Simulation summary

formula, symmetry, method, density of states within about 0.2 eV of the Fermi level [states/eV per atom], spin polarisation near the Fermi level [%], largest spin moment on one atom [μB]
Sc3CoPt2, "P4/mmm, No. 123", LDA, 0.652, -2.31, 0.136